DFT results

## ZnRh$_{5}$Mg$_{2}$B$_{2}$ (P4/mbm, no. 127), (100) facet
r²SCAN results
surface energy per unit area: 2.1 J/m²

## chalcopyrite MgSiAs2 (I-42d), (102) surface
r²SCAN results
surface energy per unit area: 0.8 J/m²

## Ru$_{2}$Cd$_{2}$O$_{7}$ (Fd$\bar{3}$m, no. 227), (111) facet
r²SCAN results
remark: may be polar
surface energy per unit area: 1.2 J/m²

## TiW7 (P4/mmm), (101) surface
r²SCAN results
surface energy per unit area: 3.7 J/m²

## SnPbAgSbTe$_{4}$ (Pmmm, no. 47), (010) facet
r²SCAN results
surface energy per unit area: 0.2 J/m²

## Cr$_{2}$GeN (Cmcm, no. 63), (112) facet
r²SCAN results
surface energy per unit area: 1.2 J/m²

## TcTe$_{2}$O$_{6}$ (I4cm, no. 108), (112) facet
r²SCAN results
remark: may be polar
surface energy per unit area: 0.7 J/m²

## Ru$_{3}$LuB$_{2}$ (P6/mmm, no. 191), (21$\bar{3}$0) facet
r²SCAN results
surface energy per unit area: 2.4 J/m²

## CuLu$_{3}$O$_{6}$ (Ibca, no. 73), (011) facet
r2SCAN+U results
remark: may be polar
surface energy per unit area: 1.4 J/m²

## Mn2Be (I4/mcm), (112) surface
r²SCAN results
surface energy per unit area: 2.2 J/m²

## Sn$_{3}$Sb$_{2}$Se$_{3}$ (Pm$\bar{3}$m, no. 221), (310) facet
r2SCAN+rVV10 results
surface energy per unit area: 0.4 J/m²

## Sn$_{5}$Mn$_{8}$Ti$_{7}$ (I$\bar{4}$m2, no. 119), (116) facet
r²SCAN results
surface energy per unit area: 1.5 J/m²